Computed values

RPBE predicts that B at the coherent Σ3 (112)[1-10] twin STGB of Mo (bcc) (areal solute density 1.37 atoms/nm²) (remark: the same calculation in r2SCAN missed its lab check) has a minimum segregation energy over all sites, relative to the most stable bulk Mo site (negative if bound) of -1.22 eV.